Simulation summary

[binary-encounter-Bethe (BEB) theory on G0W0 levels//ωB97X-D3(BJ)] gaseous SnH2(SiH3), name: dihydrido(silyl)tin (remark: not checked against measurements): total electron impact ionisation cross-section at 10 eV = 0.392 Å², total electron impact ionisation cross-section at 12 eV = 1.10 Å², total electron impact ionisation cross-section at 15 eV = 2.90 Å², total electron impact ionisation cross-section at 20 eV = 5.69 Å², total electron impact ionisation cross-section at 30 eV = 8.89 Å², total electron impact ionisation cross-section at 50 eV = 10.4 Å²
[binary-encounter-Bethe (BEB) theory on G0W0 levels//ωB97X-D3(BJ)] gaseous AlCl(NCO), name: chloro(isocyanato)aluminium (remark: not checked against measurements): total electron impact ionisation cross-section at 10 eV = 0.105 Å², total electron impact ionisation cross-section at 12 eV = 0.383 Å², total electron impact ionisation cross-section at 15 eV = 1.61 Å², total electron impact ionisation cross-section at 20 eV = 4.01 Å², total electron impact ionisation cross-section at 30 eV = 7.41 Å², total electron impact ionisation cross-section at 50 eV = 10.2 Å²
[binary-encounter-Bethe (BEB) theory on G0W0 levels//ωB97X-D3(BJ)] gaseous Mo(CO)6, name: hexacarbonylmolybdenum (remark: not checked against measurements): total electron impact ionisation cross-section at 10 eV = 0.797 Å², total electron impact ionisation cross-section at 12 eV = 1.74 Å², total electron impact ionisation cross-section at 15 eV = 3.05 Å², total electron impact ionisation cross-section at 20 eV = 7.16 Å², total electron impact ionisation cross-section at 30 eV = 14.5 Å², total electron impact ionisation cross-section at 50 eV = 21.1 Å²
[binary-encounter-Bethe (BEB) theory on G0W0 levels//ωB97X-D3(BJ)] gaseous S(OH)(OtBu), name: (tert-butoxo)(hydroxo)sulfur (remark: not checked against measurements): total electron impact ionisation cross-section at 10 eV = 0.222 Å², total electron impact ionisation cross-section at 12 eV = 0.701 Å², total electron impact ionisation cross-section at 15 eV = 2.29 Å², total electron impact ionisation cross-section at 20 eV = 6.28 Å², total electron impact ionisation cross-section at 30 eV = 12.3 Å², total electron impact ionisation cross-section at 50 eV = 17.5 Å²
[binary-encounter-Bethe (BEB) theory on G0W0 levels//ωB97X-D3(BJ)] gaseous RuBr, name: ruthenium monobromide (remark: not checked against measurements): total electron impact ionisation cross-section at 10 eV = 0.555 Å², total electron impact ionisation cross-section at 12 eV = 1.92 Å², total electron impact ionisation cross-section at 15 eV = 4.08 Å², total electron impact ionisation cross-section at 20 eV = 6.75 Å², total electron impact ionisation cross-section at 30 eV = 9.79 Å², total electron impact ionisation cross-section at 50 eV = 11.7 Å²
[binary-encounter-Bethe (BEB) theory on G0W0 levels//ωB97X-D3(BJ)] gaseous FeBr, name: iron monobromide (remark: not checked against measurements; a ground state's spin is unsure): total electron impact ionisation cross-section at 10 eV = 0.330 Å², total electron impact ionisation cross-section at 12 eV = 1.10 Å², total electron impact ionisation cross-section at 15 eV = 2.62 Å², total electron impact ionisation cross-section at 20 eV = 4.63 Å², total electron impact ionisation cross-section at 30 eV = 6.91 Å², total electron impact ionisation cross-section at 50 eV = 8.36 Å²
[binary-encounter-Bethe (BEB) theory on G0W0 levels//ωB97X-D3(BJ)] gaseous P4, name: tetraphosphorus (remark: not checked against measurements): total electron impact ionisation cross-section at 10 eV = 0.154 Å², total electron impact ionisation cross-section at 12 eV = 1.77 Å², total electron impact ionisation cross-section at 15 eV = 4.66 Å², total electron impact ionisation cross-section at 20 eV = 8.52 Å², total electron impact ionisation cross-section at 30 eV = 13.0 Å², total electron impact ionisation cross-section at 50 eV = 15.4 Å²
[binary-encounter-Bethe (BEB) theory on G0W0 levels//ωB97X-D3(BJ)] gaseous SeBr(NH2), name: amidobromoselenium (remark: not checked against measurements): total electron impact ionisation cross-section at 10 eV = 0.238 Å², total electron impact ionisation cross-section at 12 eV = 1.08 Å², total electron impact ionisation cross-section at 15 eV = 2.92 Å², total electron impact ionisation cross-section at 20 eV = 5.63 Å², total electron impact ionisation cross-section at 30 eV = 9.04 Å², total electron impact ionisation cross-section at 50 eV = 11.4 Å²
[binary-encounter-Bethe (BEB) theory on G0W0 levels//ωB97X-D3(BJ)] gaseous BiI3, name: bismuth triiodide (remark: not checked against measurements): total electron impact ionisation cross-section at 10 eV = 0.456 Å², total electron impact ionisation cross-section at 12 eV = 3.19 Å², total electron impact ionisation cross-section at 15 eV = 7.92 Å², total electron impact ionisation cross-section at 20 eV = 13.5 Å², total electron impact ionisation cross-section at 30 eV = 19.5 Å², total electron impact ionisation cross-section at 50 eV = 22.2 Å²
[binary-encounter-Bethe (BEB) theory on G0W0 levels//ωB97X-D3(BJ)] gaseous Pt(O2CH), name: (formato)platinum (remark: not checked against measurements): total electron impact ionisation cross-section at 10 eV = 0.235 Å², total electron impact ionisation cross-section at 12 eV = 1.14 Å², total electron impact ionisation cross-section at 15 eV = 2.84 Å², total electron impact ionisation cross-section at 20 eV = 5.50 Å², total electron impact ionisation cross-section at 30 eV = 9.15 Å², total electron impact ionisation cross-section at 50 eV = 12.2 Å²
[binary-encounter-Bethe (BEB) theory on G0W0 levels//ωB97X-D3(BJ)] gaseous RuCl2Br, name: bromodichlororuthenium (remark: not checked against measurements): total electron impact ionisation cross-section at 10 eV = 0.0150 Å², total electron impact ionisation cross-section at 12 eV = 0.539 Å², total electron impact ionisation cross-section at 15 eV = 2.89 Å², total electron impact ionisation cross-section at 20 eV = 6.97 Å², total electron impact ionisation cross-section at 30 eV = 12.0 Å², total electron impact ionisation cross-section at 50 eV = 15.7 Å²
[binary-encounter-Bethe (BEB) theory on G0W0 levels//ωB97X-D3(BJ)] gaseous Si(SiH3)3, name: tris(silyl)silicon (remark: not checked against measurements): total electron impact ionisation cross-section at 10 eV = 0.350 Å², total electron impact ionisation cross-section at 12 eV = 1.34 Å², total electron impact ionisation cross-section at 15 eV = 4.25 Å², total electron impact ionisation cross-section at 20 eV = 9.21 Å², total electron impact ionisation cross-section at 30 eV = 15.2 Å², total electron impact ionisation cross-section at 50 eV = 18.4 Å²